Q: What does HSE06 on r²SCAN+rVV10 geometries give for a slab model of the tetragonal HfO2 (001) surface (P42/nmc, free-standing, 6 cation layers) (indexed on a 3.6 × 3.6 × 5.2 Å cell, with 2 HF taken up on each face per 25 Å² cell) (remark: not checked against measurements)?
A: The bulk energy of the parent phase with respect to monoclinic P21/c bulk is 154.7 meV per cation.